DFT results

formula & space group & theory & result & observed \\
\hline
Fe3Co & P4/mmm & r2SCAN & density ρ 8.17 g/cc; cohesive energy Ec 4.81 eV atom⁻¹; DOS at EF 0.325 per eV per atom & - \\
ilmenite sodium metabismuthate & - & r²SCAN+rVV10 & density ρ 6.62 g/cc; decomposition energy ΔEd (compound minus competing phases) -10 meV per atom; cohesive energy Ec 3.75 eV atom⁻¹ & density = 6.5 g/cm³ (given as relative density) \\
GaMoO₃ & C2/c & r²SCAN+U & density ρ 5.46 g/cc; decomposition energy ΔEd (compound minus competing phases) 92 meV per atom & - \\
KNi₂CoO₄ & Cmmm & r²SCAN+U+rVV10 & density ρ 5.82 g/cc; decomposition energy ΔEd (compound minus competing phases) 129 meV per atom & - \\
Sr₂MgN₂ & I4/m & r²SCAN+rVV10 & density ρ 3.85 g/cc; decomposition energy ΔEd (compound minus competing phases) 96 meV per atom; cohesive energy Ec 3.79 eV atom⁻¹ & - \\
Sr2ZnGe3(PO4)6 & P1 & r2SCAN & density ρ 3.86 g/cc; decomposition energy ΔEd (compound minus competing phases) 37 meV per atom; cohesive energy Ec 5.30 eV atom⁻¹ & - \\
NaSr2Si2PN6 & P21/c & PBEsol & density ρ 3.88 g/cc; decomposition energy ΔEd (compound minus competing phases) 62 meV per atom & - \\
CoNiSb & F-43m & r2SCAN & density ρ 8.26 g/cc; decomposition energy ΔEd (compound minus competing phases) 200 meV per atom; cohesive energy Ec 3.95 eV atom⁻¹; DOS at EF 0.85 per eV per atom & - \\